Computed values

At the r²SCAN+rVV10 level, the reaction O-H* + Hf(NMe2)4 → O-Hf(NMe2)3* + HNMe2 (Hf(NMe2)4 = tetrakis(dimethylamido)hafnium) at a full inhibitor layer of aniline (bound by aniline + OH* → C6H6N* + H2O; 4.3 per nm²) on a-InGaZnO4 (6.9 OH/nm²) (surface cell area 1.16 nm²) (remark: not checked against measurements; a higher saddle may lie on the way; may be too low, as electrons probably enter the slab's coarsely sampled conduction band; one patch of a glass that a learned potential made; the slab has a lower form) shows a TS energy relative to separated reactants of 3.00 eV, a surface reaction barrier starting from the adsorbed state of 3.85 eV and a TS energy on the inhibited surface relative to that on the uninhibited surface, each at its best site of 4.98 eV.
According to HSE06 on r²SCAN+rVV10 geometries, polar orthorhombic ZrO2 (space group 29) with cation-site Sc at 6.25% and compensating O vacancies on 1.56% of the O sublattice (coherent with the (001) plane of the polar phase at +3% biaxial strain, in its own most stable orientation, one SQS supercell (Zr30Sc2O63)) (remark: not checked against measurements) has a ΔE_HOMO relative to the polar Pca2_1 film, aligned at the anions of -0.01 eV and an E_CBM − E_CBM(polar Pca21 film), aligned at the anions of 0.04 eV.
According to HSE06-D3(BJ)//r²SCAN+rVV10, the reaction O-H* + benzaldehyde → O-(benzaldehyde·H)* on methylated amorphous SiO2 (a model of SiOCH), with 2.8 Si-CH3 and 1.4 OH per nm² (1.45 nm² cell) (remark: not checked against measurements; one patch of a glass that a learned potential made; the slab may have a lower form) has an E(adsorbed products) − E(separated reactants) of -0.72 eV.
According to r²SCAN on r²SCAN+rVV10 geometries, a C atom (bonded to H and 2 C, and to Mo of the surface; C-C 1.43 to 1.46 Å, C-surface Mo 2.25 Å; one of 2 alike) of intact adsorbed benzotriazole on bare Mo(110) surface (adsorbate coverage of 0.89 per nm²) has a Bader charge on C in the ground state of -0.14 e, a Bader charge on C in the core-hole state, including the charge of the hole of -1.28 e, a screening electrons gained by the adsorbate with the core hole (Bader count, which overstates charge transfer) of 0.86 and a spread of initial-state C 1s binding-energy shifts over like sites (maximum minus minimum) of 0.19 eV.
At the HSE06 (partly with r²SCAN force constants) + T-matrix and Boltzmann transport level, boron in an interstitial position (B_{i}) in elemental silicon-I (charge state +1, free-carrier scattering neglected, defect concentration 1 × 10²⁰ cm⁻³) (remark: the same calculation in r2SCAN missed its lab check on dopants that give free carriers; from a small supercell, whose images affect the defect strongly) shows a lattice thermal conductivity at 300 K with a boundary scattering length of 20 nm of 13.8 W m⁻¹ K⁻¹, a lattice thermal conductivity at 300 K with a boundary scattering length of 100 nm of 28.3 W m⁻¹ K⁻¹ and a lattice thermal conductivity at 300 K with a boundary scattering length of 1000 nm of 54.9 W m⁻¹ K⁻¹.
At the rev-vdW-DF2//r²SCAN+rVV10 level, a full inhibitor layer of chlorotrimethylsilane (bound by SiMe3Cl → SiC3H8Cl* + ½ H2) on bare Ru(0001) (1.57 nm² cell, 1.9 molecules per nm²) (remark: r2SCAN+rVV10 missed its lab check on layers' densities and losses; a denser layer of further products may form; a molecule has in effect broken; another form might fill its gaps) shows a layer-averaged reaction energy per molecule of -0.96 eV.
According to r²SCAN+rVV10, adsorption system of BH3 on hydroxylated HfO2(-111) (monoclinic phase), 2.3 terminal and 2.3 bridging OH nm^-2 (0.76 intact molecules per nm²) has a closest bonding distance of adsorbate H to surface Hf of 2.21 Å, a closest bonding distance of adsorbate B to surface O of 1.50 Å and a largest change in boron-hydrogen bond length on adsorption of 0.069 Å.
According to one-shot HSE06 on r²SCAN+rVV10 orbitals and geometries, I41/amd TiO2 (anatase) as a freestanding (001) slab 6 cation layers thick (2×2 slab, coverage of 3 H2O per 57 Å² on each face) (remark: the same calculation in r2SCAN+rVV10 missed its lab check) has a surface formation energy (mean of both faces, relative to the crystal and free H2O at 0 K) of 0.22 J/m² and an energy of adsorption on the initially bare film, per H2O (negative when energetically favoured) of -1.030 eV.